Crystal  Symmetry  System  Theory  Remark  Result
beta-cristobalite SiO2  I-42d  Ir substituting for Si, 25% Ir  PBEsol  -  calculated gap between filled and empty levels 0.333 eV
monoclinic B2CuO5Ra  No. 5  Al_Cu, dopant: Al, 12.5%  DD-r2SCANH  doubtful: the k-mesh, or the interpolation on it, may be too coarse  calculated gap between filled and empty levels 0.654 eV
orthorhombic CaO6SrTi2  No. 26  P_O (site 4 of 4), 1 out of 24  PBEsol  -  calculated gap between filled and empty levels 0.404 eV
sulphotsumoite (Bi3STe2)  -  -  r2SCAN+D3(BJ)  -  calculated gap between filled and empty levels 0.000 eV
rhombohedral As7BGa5In  No. 160  Sn_In, 1 out of 4  r2SCAN  -  calculated gap between filled and empty levels 0.000 eV
tetragonal AgIn5S4Se4  No. 111  P_Se, 1 out of 8  LDA  -  calculated gap between filled and empty levels 0.000 eV
monoclinic AlIn2P2Sb  No. 8  Sn_Sb, 1 out of 5  optB88-vdW  -  calculated gap between filled and empty levels 0.000 eV
A-site-ordered perovskite CaCu3Mn4O12  -  Vac_O^0, supercell of 40 atoms  r2SCAN  doubtful: the cells may be in different spin or electronic states, so their differences needn't come from the stated change  calculated gap between filled and empty levels 0.000 eV
Sc4N2Se3  C2/m  Ge substituting for N, 1 in 6  HSE06  -  calculated gap between filled and empty levels 0.665 eV; net spin moment of the cell 1 μB; largest spin moment on one atom 0.295 μB
orthorhombic Ba3O6V  No. 36  Cs_Ba (7-fold site), dopant: Cs, 8.33%  HSE06  -  calculated gap between filled and empty levels 0.282 eV; largest spin moment on one atom 0.633 μB
trigonal AlAsInSb  No. 156  -  r2SCAN  -  calculated gap between filled and empty levels 0.118 eV
chalcopyrite copper gallium telluride  -  Sn_Ga, doped with 25% tin and biaxially strained by +2% in the (001) plane  PBEsol  -  calculated gap between filled and empty levels 0.000 eV
cubic PtN2 (platinum pernitride)  No. 205  Mo_Pt, 1 out of 16  PBEsol  doubtful: the moment doesn't fit the electron count, so bands are partly filled on this k-mesh  calculated gap between filled and empty levels 0.000 eV; calculated widest gap near the Fermi level 0.229 eV
Sn3PtS6Se2  P3m1  Sb substituting for Se (next to 3 Pt), 1 in 6  r2SCAN+D3(BJ)  -  calculated gap between filled and empty levels 0.000 eV
triclinic In2S3 (indium sulfide)  No. 1  Sb_S (site 2 of 3), 1 out of 21  HISS  -  calculated gap between filled and empty levels 0.962 eV; net spin moment of the cell 1 μB; largest spin moment on one atom 0.279 μB
trigonal Ge (germanium)  No. 164  Pd_Ge, 1 out of 36  r2SCAN+rVV10  -  calculated gap between filled and empty levels 0.000 eV